Simulation summary

rev-vdW-DF2 gives GeSb₂Se₂Te₂ [R3m] an elastic constant C13 of 23.23 GPa, an elastic constant C33 of 41.42 GPa, an elastic constant C44 of 25.91 GPa and a Poisson's ratio (Hill average) of 0.247.
GFN1-xTB (tight binding) gives SnSi6C7 [R3m] an elastic constant C13 of 83.74 GPa, an elastic constant C33 of 426.4 GPa and an elastic constant C44 of 99.83 GPa.
GGA-PBE predicts that WGeSi [I4mm] has an elastic constant C13 of 93.91 GPa, an elastic constant C33 of 418.5 GPa and an elastic constant C44 of 164.8 GPa.
GGA-PBEsol predicts that Ni₂AsBi [P6̄m2] has an elastic constant C13 of 107.3 GPa, an elastic constant C33 of 155.9 GPa, an elastic constant C44 of 39.71 GPa, a Poisson's ratio (Hill average) of 0.373, a longitudinal speed of sound in a polycrystal of 4.107 km/s and a transverse speed of sound in a polycrystal of 1.847 km/s.
GGA-PBE gives Hf₂N₂S [P6₃/mmc] an elastic constant C13 of 99.04 GPa, an elastic constant C33 of 266.7 GPa, an elastic constant C44 of 75.45 GPa, a Poisson's ratio (Hill average) of 0.312, a longitudinal speed of sound in a polycrystal of 5.263 km/s and a transverse speed of sound in a polycrystal of 2.752 km/s.
GGA-PBEsol predicts that Y₂CdP₂Br₂ [R3m] has an elastic constant C13 of 23.28 GPa, an elastic constant C33 of 51.18 GPa, an elastic constant C44 of 7.76 GPa and a Poisson's ratio (Hill average) of 0.390.
GGA-PBE gives MgPbSeTe [R3m] an elastic constant C13 of 32.15 GPa, an elastic constant C33 of 70.45 GPa, an elastic constant C44 of 27.11 GPa, a Poisson's ratio (Hill average) of 0.281, a longitudinal speed of sound in a polycrystal of 3.442 km/s and a transverse speed of sound in a polycrystal of 1.899 km/s.
GGA-PBEsol gives ordered Mg₀.₂Cd₀.₈Te [I4̄m2] an elastic constant C13 of 34.83 GPa, an elastic constant C33 of 50.28 GPa and an elastic constant C44 of 18.54 GPa.